| crystal | space group | case | functional | remark | result |
|---|---|---|---|---|---|
| AgMnSe<sub>2</sub> | P-3m1 | neutral manganese-on-silver antisite, 36 atoms per supercell, pure elements as reference | PET-OMat-S (machine-learned potential) | - | energy of formation -0.3 eV |
| Heusler LiRhGa<sub>2</sub> | - | - | TM | - | electronic density of states near the Fermi level (within about 0.4 eV) 0.363 states/eV per atom |
| La3FeC3 | Cmcm | (001) surface, 8.2 Å film | HSE12s | doubtful: it includes the strain energy of another functional's geometry | surface formation energy 0.9 J m-2 |
| CmPd<sub>3</sub> | - | thin film exposing the (111) face, thickness: approx. 7 Å | HISS | not the ground state | calculated E<sub>gap</sub> 0.0 eV |
| InAl<sub>3</sub>As<sub>2</sub>Sb<sub>2</sub>(11-20) | R3m | 10.6 Å thick | r2SCAN+D3(BJ)-ATM | - | surface formation energy 0.7 J m-2 |
| Ta<sub>2</sub>Pd<sub>9</sub>Te | P4/mmm | - | DFT (r2SCAN) | - | cell parameter a 3.955 Å; cell length c 12.23 Å |
| Cd<sub>4</sub>HgS<sub>4</sub>Se(010) | Imm2 | 4.2 Å thick | HISS | - | ionization potential (IP) 6.4 eV |
| 3R-copper gallium oxide | - | rhodium substitutional on copper, 25% Rh doping | hybrid DFT (HSE06) | - | calculated electronic gap between occupied and empty levels 0.791 eV |